First-principles data

Crystal; Symmetry; System; Method; Remark; γ_surf [J/m²]
MgRh2Al; P4/mmm; (110) surface, 8.5 Å film; WC; doubtful: it includes the strain energy of another functional's geometry; 2.17
(100) Cu2ZnO3 surface; Pmmn, #59; film thickness 3.9 Å; vdW-DF3-opt2; doubtful: it includes the strain energy of another functional's geometry; 1.06
(110) MoRu2Al surface; P4/mmm, #123; film thickness 4.2 Å; PBEsol; -; 2.66
(001) ScCuSe2 surface; C2/m, #12; film thickness 11.7 Å; r2SCAN; -; 0.27
Ca2AgGaN; P21/m; (001) surface, 22.1 Å film; HSE12s; doubtful: it includes the strain energy of another functional's geometry; 0.54
(010) Ni5In3Sn2 surface; Cmcm, #63; film thickness 12.7 Å; HISS; doubtful: it includes the strain energy of another functional's geometry; 1.44
(11-20) Sc4Cu2ZnAl surface; R-3m, #166; film thickness 7.0 Å; PBEsol; -; 1.42
(001) CaTiF6 surface; Fm-3m, #225; film thickness 12.3 Å; PBEsol; -; 0.29